Calculations on a lattice Te atom given an initial recoil energy in Sb₂Te₃ (tetradymite structure, primary knock-on with 6 Sb bonds, 140 atoms at 0 K, r2SCAN+rVV10 cell, initial momentum along [0.66 -1 0.34 -0.02], 48° from the nearest bonded neighbour, 0.9 Å impact parameter on the Te atom 4.2 Å ahead, recoil energy 15.7 eV, single run) with r2SCAN molecular dynamics yield an instantaneous KE of the primary recoil (t = 883.52 fs) of 0.03 eV and an instantaneous KE of the primary recoil (t = 1326.02 fs) of 0.06 eV.

With r2SCAN molecular dynamics, we obtain for a lattice P atom given an initial recoil energy in cubic InP (F-43m) (15.7 eV transferred to an atom coordinated to 4 In, single event, 144 atoms per cell, 0 K, initial momentum along [-0.08 -1 -0.75], 33° off the direction to a bonded atom, P lying 4.1 Å downrange at a lateral offset of 0.7 Å) an instantaneous KE of the primary recoil (t = 436.54 fs) of 0.44 eV, an instantaneous KE of the primary recoil (t = 650.5 fs) of 0.67 eV and an instantaneous KE of the primary recoil (t = 976.59 fs) of 0.11 eV.

Calculations on a lattice O atom given an initial recoil energy in HfO₂ (baddeleyite-type monoclinic phase with a < b < c and β = 99°, 192-atom cell, T = 0 K, one run, primary knock-on atom bonded to 3 Hf, launched with 24.8 eV at ~3° off [001] and 69° from head-on with a bonded neighbour, aimed to miss the O atom 2.6 Å ahead by 1.0 Å) with r2SCAN molecular dynamics (remark: may be off, as a trajectory didn't conserve energy well) yield an instantaneous KE of the primary recoil (t = 2.6 fs) of 23.87 eV, an instantaneous KE of the primary recoil (t = 3.91 fs) of 22.90 eV, an instantaneous KE of the primary recoil (t = 5.9 fs) of 20.90 eV, an instantaneous KE of the primary recoil (t = 8.67 fs) of 17.57 eV, an instantaneous KE of the primary recoil (t = 12.44 fs) of 14.55 eV and an instantaneous KE of the primary recoil (t = 18.43 fs) of 7.55 eV.

With r2SCAN molecular dynamics, we obtain for a lattice Si atom given an initial recoil energy in SiO₂ (α-quartz structure, PKA coordinated by 4 O, 180-atom supercell, T = 0 K, recoil direction ~3° from [11-20] and 56° from the direction to a bonded neighbor, impact parameter 0.3 Å to the Si atom 4.9 Å ahead, single trajectory at a PKA energy of 35.7 eV) an instantaneous KE of the primary recoil (t = 37.46 fs) of 3.17 eV, an instantaneous KE of the primary recoil (t = 54.99 fs) of 0.53 eV, an instantaneous KE of the primary recoil (t = 83.77 fs) of 0.31 eV, an instantaneous KE of the primary recoil (t = 124.93 fs) of 0.08 eV, an instantaneous KE of the primary recoil (t = 185.52 fs) of 0.84 eV and an instantaneous KE of the primary recoil (t = 277.55 fs) of 1.56 eV.

With r2SCAN molecular dynamics, we obtain for a lattice O atom given an initial recoil energy in ZnGaInO₄ (layered, Ga/Zn-ordered structure, axes b < a < c, bonded to 2 Ga and 2 Zn, 182-atom cell at 0 K, kicked about 3° off the line of one of its bonds, towards that neighbour, 3° from pointing at a bonded neighbour, 82° from the c axis, on a line that passes 0.1 Å from the Ga atom 1.9 Å ahead, one trajectory after a recoil of 35.7 eV) (remark: may be off, as a trajectory didn't conserve energy well) an instantaneous KE of the primary recoil (t = 2.71 fs) of 28.06 eV, an instantaneous KE of the primary recoil (t = 3.82 fs) of 16.27 eV, an instantaneous KE of the primary recoil (t = 5.68 fs) of 0.30 eV, an instantaneous KE of the primary recoil (t = 8.64 fs) of 13.91 eV, an instantaneous KE of the primary recoil (t = 12.76 fs) of 15.83 eV and an instantaneous KE of the primary recoil (t = 18.51 fs) of 12.61 eV.